According to HSE06 ΔSCF on r2SCAN+rVV10 geometries, a surface Hf atom (bonded to 4 O and 2 F, and to O of the adsorbate; 3.3 Å below the adsorbate-free surface's top heavy atom) beside intact adsorbed H2O2 on amorphous HfO$_{2}$ bearing 6.7 fluorine atoms per square nanometer (adsorbate coverage of 0.84 per nm²) (remark: its lab check passed, but had no case like this; one small patch, and a learned potential made the glass; the surface is metastable, as it has a lower form; a bond of the surface opens; less sure for a transition metal in a compound) has a Hf 4f7/2 relative binding energy (substrate line set to zero) of 0.86 eV.